Computed values

- initially adsorbate-free p(2×2) asymmetric-dimer Si(100) slab with F added at an areal density of 13.5 nm⁻², one impact of a neutral 50 eV Ar atom, incident along the normal, on a line that passes 1.99 Å from F 0.9 Å above the top and 1.23 Å from F 0.2 Å below the top, slab at 0 K: r2SCAN+rVV10 on r2SCAN geometries (remark: not checked against measurements; a longer run might end differently; one trajectory, not a mean) lasting energy change of the relaxed slab holding the Ar and whatever left it, at rest, relative to the untouched slab and the free projectile 6.53 eV
- Si0.5Ge0.5(100)-(2×1), with one Cl on each dimer atom, one impact of a neutral 25 eV Ar atom, incident along the normal, aimed at a point 0.1 Å from the highest Si atom, on a line that passes 0.64 Å from Cl 1.9 Å above the top and 0.10 Å from Si at the top, slab at 0 K: PBEsol on r2SCAN geometries (remark: not checked against measurements; a longer run might end differently; one trajectory, not a mean) ΔE from the pre-impact slab and free projectile to the relaxed slab and everything that left it, at rest 4.28 eV
- reconstructed amorphous SiO2 with F, one impact of a neutral 35 eV Ar atom, vertical incidence, aimed 0.1 Å from the highest Si, line passing 0.89 Å from an F at z = +0.8 Å and 0.10 Å from an Si at z = −0.4 Å (z up from the top), slab 0 K: r2SCAN+rVV10 on r2SCAN geometries (remark: not checked against measurements; one trajectory, not a mean; a learned potential made the glass) ΔE from the pre-impact slab and free projectile to the relaxed slab and everything that left it, at rest 3.89 eV
- reconstructed amorphous Al2O3 with F, one impact of a neutral 35 eV Ar atom, at normal incidence onto a 0 K slab, aimed 0.1 Å from the highest Al, flight line 0.84 Å from F (height 1.3 Å above the top) and 0.10 Å from Al (at the top): r²SCAN (remark: not checked against measurements; one trajectory, not a mean; a learned potential made the glass) ΔE from the pre-impact slab and free projectile to the relaxed slab and everything that left it, at rest 1.39 eV
- clean W(100), one impact of a neutral 25 eV He atom, incidence along the surface normal, lateral distance 1.16 Å to one W at the top and 1.63 Å to another W at the top, slab temperature 0 K: RPBE on r2SCAN geometries (remark: not checked against measurements; a longer run might end differently; one trajectory, not a mean) lasting energy change of the relaxed slab holding the He and whatever left it, at rest, relative to the untouched slab and the free projectile 5.66 eV
- GaN(0001), with three Cl for every four top Ga atoms, one impact of a neutral 25 eV Ar atom, incident along the normal, aimed at a point 0.1 Å from the highest Ga atom, on a line that passes 1.78 Å from Cl 1.8 Å above the top and 1.85 Å from Cl 1.8 Å above the top, slab at 0 K: r2SCAN+rVV10 on r2SCAN geometries (remark: not checked against measurements; one trajectory, not a mean) ΔE from the pre-impact slab and free projectile to the relaxed slab and everything that left it, at rest 3.79 eV
- clean Cu(111), one impact of a neutral 5 eV F atom, incidence along the surface normal, lateral distance 0.71 Å to one Cu at the top and 1.90 Å to another Cu at the top, slab temperature 0 K: RPBE on r2SCAN geometries (remark: not checked against measurements; a longer run might end differently; one trajectory, not a mean) lasting energy change of the relaxed slab holding the F and whatever left it, at rest, relative to the untouched slab and the free projectile -3.59 eV
- clean amorphous InGaZnO4 surface, one impact of a neutral 15 eV Ar atom, 0° incidence, aimed 0.1 Å from the midpoint of the widest opening between the uppermost atoms, line of flight 1.13 Å from an O atom lying 1.8 Å beneath the top and 1.83 Å from a Zn atom lying 2.4 Å beneath the top, T_slab = 0 K: r²SCAN (remark: not checked against measurements; one trajectory, not a mean; a learned potential made the glass) ΔE from the pre-impact slab and free projectile to the relaxed slab and everything that left it, at rest 1.84 eV